Calculations on a surface O atom (bonded to 3 Hf, and to V of the adsorbate; 1.4 Å below the adsorbate-free surface's top heavy atom) beside the adsorbed product of the step O-H* + VO(OiPr)3 → O-VO(OiPr)2* + iPrOH on hydroxylated m-HfO2(-111) with terminal and bridging OH coverages of 2.3 and 2.3 nm⁻² (areal coverage of 0.76 per square nanometer) with PBEsol ΔSCF on r2SCAN+rVV10 geometries (remark: its lab check passed, but had no case like this; the product may have lower forms) yield a core-level O 1s binding energy (from the vacuum level of the adsorbate-free surface, calibrated to one measured line) of 535.06 eV and a core-level O 1s binding-energy shift (relative to the substrate's own line) of -0.29 eV.
With PBEsol ΔSCF on r2SCAN+rVV10 geometries, we obtain for a surface O atom (bonded to H and 2 Al, and to Cr of the adsorbate; donating 2 H bonds to O; 0.2 Å above the adsorbate-free surface's top heavy atom) beside the adsorbed product of the step Cr(CO)6 → Cr(CO)5* + CO on surface-hydroxylated (0001) α-Al2O3 (areal density of bridging OH = 15.3 nm⁻²) (areal coverage of 0.73 per square nanometer) (remark: its lab check passed, but had no case like this; the product may have lower forms) a core-level O 1s binding energy (from the vacuum level of the adsorbate-free surface, calibrated to one measured line) of 535.79 eV and a core-level O 1s binding-energy shift (relative to the substrate's own line) of 1.44 eV.
With r2SCAN ΔSCF on r2SCAN+rVV10 geometries, we obtain for a surface O atom (bonded to Zr, and to Zr of the adsorbate; accepting an H bond from O; 0.4 Å above the adsorbate-free surface's top heavy atom) beside the adsorbed product of the step O-Zr(NMe2)3* → O-Zr(NMe2)(NMeCH2)* + HNMe2 (earlier: Zr(NMe2)4 binds at O-H and loses NMe2 as HNMe2) on hydroxylated monoclinic ZrO2(-111) surface (4.5 bridging OH/nm²) (areal coverage of 0.75 per square nanometer) (remark: its lab check passed, but had no case like this; the product may have lower forms) a core-level O 1s binding energy (from the vacuum level of the adsorbate-free surface, calibrated to one measured line) of 534.38 eV, a core-level O 1s binding-energy shift (relative to the substrate's own line) of -0.28 eV, an initial-state part of the O 1s shift (relative to the substrate's own line) of -0.26 eV and a final-state (screening) part of the O 1s shift (relative to the substrate's own line) of -0.02 eV.
Calculations on a surface O atom (bonded to Si, and to In of the adsorbate; 1.2 Å below the adsorbate-free surface's top heavy atom) beside reacted InMe3 (split into C2H6In (on O) and C2H6 (with CH3 from the slab, with no bond to the surface)) on α-cristobalite-type SiO2(101) with a surface OCH3 concentration of 4.9 × 10¹⁸ m⁻² (areal coverage of 0.61 per square nanometer) with r2SCAN ΔSCF on r2SCAN+rVV10 geometries (remark: its lab check passed, but had no case like this; other products may be lower) yield a core-level O 1s binding energy (from the vacuum level of the adsorbate-free surface, calibrated to one measured line) of 535.01 eV, a core-level O 1s binding-energy shift (relative to the substrate's own line) of -1.84 eV, an initial-state part of the O 1s shift (relative to the substrate's own line) of -1.22 eV and a final-state (screening) part of the O 1s shift (relative to the substrate's own line) of -0.62 eV.